## Cs2GeB4S9 (C2, no. 5)
HSE06 results
calculated direct gap Eg^dir: 3.33 eV
calculated fundamental gap including spin–orbit effects: 3.17 eV

## Rb3HIBr (C2/m, no. 12)
HSE06 results
calculated direct gap Eg^dir: 3.95 eV
calculated fundamental gap including spin–orbit effects: 3.51 eV
calculated direct gap Eg,dir with spin-orbit coupling included: 3.95 eV

## magnesium copper phosphide (MgCu2P4) (Fddd, no. 70)
HSE06 results
calculated direct gap Eg^dir: 0.92 eV
calculated fundamental gap including spin–orbit effects: 0.67 eV

## sodium magnesium zinc fluoride (Na2MgZnF6) (P21/c, no. 14)
HSE06 results
calculated direct gap Eg^dir: 7.95 eV
calculated fundamental gap including spin–orbit effects: 7.95 eV

## rubidium uranium tungsten oxide (RbUWO6) (Imma, no. 74)
HSE06 results
calculated direct gap Eg^dir: 2.48 eV

## Cs2NaLuAt6 (Fm-3m, no. 225)
HSE06 results
calculated direct gap Eg^dir: 3.43 eV
calculated fundamental gap including spin–orbit effects: 2.75 eV
calculated direct gap Eg,dir with spin-orbit coupling included: 2.75 eV

## potassium bismuth chloride (KBiCl4) (C2/c, no. 15)
HSE06 results
calculated direct gap Eg^dir: 4.84 eV
calculated fundamental gap including spin–orbit effects: 3.65 eV
calculated direct gap Eg,dir with spin-orbit coupling included: 3.71 eV

## C9H21ClF3N3Si (R3c, no. 161)
HSE06 results
calculated direct gap Eg^dir: 6.68 eV
calculated fundamental gap including spin–orbit effects: 6.65 eV